{"formula": "Ti2Ni3", "sg": "Cmcm, #63", "case": "+1% uniaxial strain parallel to [100]", "xc": "r2SCAN", "lattice constant a [Å]": 13.40, "lattice constant b [Å]": 4.406, "lattice constant c [Å]": 4.298, "density [g/cm³]": 7.115, "mean distance to the nearest neighbour [Å]": 2.450, "shortest distance from Ni to its first shell of neighbours [Å]": 2.423}
{"formula": "MgV2O5", "sg": "Cmcm, #63", "case": "[001], [100] shear strain component = +1.12%", "xc": "r2SCAN", "theoretical band gap [eV]": 1.26}
{"formula": "Cs3SbO4", "sg": "Imm2, #44", "xc": "LAK", "mean electron effective mass [m_e]": 0.42}
{"formula": "Co6GaAl5", "sg": "Cmmm, #65", "case": "under biaxial strain of -0.5% in the (001) plane", "xc": "r2SCAN", "density of states within about 0.4 eV of the Fermi level [states/eV per atom]": 0.467, "energy relative to the unstrained cell [meV/atom]": 0.667, "mean in-plane stress, positive in tension [GPa]": -1.807}